{"compound": "trigonal In₂GaP₂As(112̄0)", "space_group": "P3m1", "system": "6.2 Å film", "method": "LDA", "remark": "doubtful: it includes the strain energy of another functional's geometry", "surface energy per unit area [J m-2]": 0.77}
{"compound": "trigonal GaAl₂Sb₃(112̄0)", "space_group": "P3m1", "system": "8.7 Å film", "method": "MACE-MPA-0+D3(BJ) (machine-learned potential)", "surface energy per unit area [J m-2]": 0.70}
{"compound": "trigonal SrCd₂P₂(0001)", "space_group": "P3̄m1", "system": "22.0 Å film", "method": "PW91", "remark": "doubtful: it includes the strain energy of another functional's geometry", "surface energy per unit area [J m-2]": 0.54}
{"compound": "rock-salt yttrium monobismuthide(0 0 1)", "system": "9.5 Å film", "method": "revPBE", "remark": "doubtful: it includes the strain energy of another functional's geometry", "surface energy per unit area [J m-2]": 0.42}
{"compound": "hcp aluminium(101̄0)", "space_group": "P6₃/mmc", "system": "9.8 Å film", "experiment": "Al (Fm-3m): mean surface energy 1.08 J/m² (solid at melting point)", "method": "WC", "remark": "doubtful: it includes the strain energy of another functional's geometry", "surface energy per unit area [J m-2]": 0.92}
{"compound": "monoclinic ordered In₀.₅Ga₀.₅As(1 0 0)", "space_group": "C2", "system": "14.8 Å film", "method": "PBEsol", "remark": "doubtful: it includes the strain energy of another functional's geometry", "surface energy per unit area [J m-2]": 0.61}
{"compound": "tetragonal scheelite bismuth orthovanadate(0 0 1)", "system": "8.7 Å film", "method": "LDA", "remark": "doubtful: it includes the strain energy of another functional's geometry", "surface energy per unit area [J m-2]": 0.65}
{"compound": "tetragonal zirconium oxide (ZrO₂)", "space_group": "P4₂/nmc", "system": "(1 0 0) surface plane, 10.9 Å film", "experiment": "ZrO2 (tetragonal, P42/nmc): mean surface energy 0.9 J/m² (powder, nanostructure, surface enthalpy, nanocrystalline, area from XRD crystallite size, oxide melt solution calorimetry)", "method": "MACE-MPA-0 (machine-learned potential)", "surface energy per unit area [J m-2]": 0.81}